DFT results

VASP (PBEsol with hybrid band edges) predicts that Ge, doped with 10^19.63 cm⁻³ Ga, grown at 900 °C (remark: an upper limit) has a base-10 logarithm of the compensating charge per cubic centimeter of 12.

learned potential, on a structure that it relaxed and DFT didn't gives an AuPd₂Mg₃(010) slab (#65) a MLIP adsorption energy E_ads of C at the MLIP-relaxed geometry of 3.60 eV, a MLIP adsorption energy of CH₃ (MLIP-relaxed structure) of 0.78 eV and a ΔE_C* − ΔE_CH₃* (ML potential, structure optimized with the same potential) of 2.82 eV.

r2SCAN+rVV10 predicts that LaTaO2F4 (P63/m) has an enthalpy of formation of -3.87 eV/atom.

r2SCAN gives a B2 AlRu(110) slab (#221) a work function φ of 4.78 eV.